Computed values

Ga3CuSc2 [Fmmm] by DFT-r2SCAN → g(E_F) 0.60 per eV per atom
Ag5PtSc6 [Immm] by DFT-r2SCAN → Sc 3d orbital occupancy per atom 1.8, scandium 3d band centre (filled states only, Fermi level at zero) -1.96 eV, Pt 5d orbital occupancy per atom 9.0, platinum 5d band centre (filled states only, Fermi level at zero) -3.80 eV, Ag 4d orbital occupancy per atom 9.7, silver 4d band centre (filled states only, Fermi level at zero) -5.39 eV